According to DD-RSH-CAM, a Ti antisite on the Zr site in Pb₃ZrTi₂O₉ (Cm, no. 8) has a trap level Et − Ev (0/4+) of 0.47 eV, a trap depth Ec − Et (0/4+) of 3.53 eV, a trap level Et − Ev (-/0) of 3.61 eV and a trap depth Ec − Et (-/0) of 0.39 eV.

According to HSE06 hybrid DFT, a C atom occupying an O lattice site in Al₁₇O₂₁N₃ (P1, no. 1) (Wyckoff site 1a, x = 0.15, y = 0.9, z = 0.17) (remark: further charges may be stable) has a trap level Et − Ev (-/0) of 2.07 eV, a trap depth Ec − Et (-/0) of 3.80 eV, a trap level Et − Ev (2-/-) of 3.46 eV and a trap depth Ec − Et (2-/-) of 2.41 eV.